Calculated properties

With r²SCAN, we obtain for the (11-20) surface plane of PbCdSnS3 (space group No. 156) (4.0 Å film) a conduction band minimum below the vacuum level of 3.1 eV.

Calculations on Sn5Ge8Si (space group No. 8) with BEEF-vdW yield an electronic density of states near the Fermi level (within about 0.4 eV) of 0.082 states/eV per atom.

Calculations on the (010) surface plane of Mg2Cd2HgS5 (space group No. 8) (6.1 Å film) with r²SCAN yield a surface energy γ of 0.5 J/m2.

Calculations on the (110) surface plane of RuPdAs (space group No. 216) (10.1 Å film) with PBEsol yield a surface energy γ of 1.6 J/m2.